Computed values

KLi4NbO5 (space group #2); vdW-DF2 (remark: doubtful: it includes the strain energy of another functional's geometry); E_form: -2.6 eV per atom
Ti2NbTaAl8 (space group #8); DFT-PBE (remark: doubtful: it includes the strain energy of another functional's geometry); E_form: -0.4 eV per atom
Mg2SnBr6 (space group #12), freestanding sheet, 1 layer thick; PET-MAD-S 1.6+D3(BJ) (machine-learned potential); E_form: -1.5 eV per atom
CuPt-ordered In0.5Ga0.5Sb; MACE-MPA-0 (machine-learned potential); E_form: -0.1 eV per atom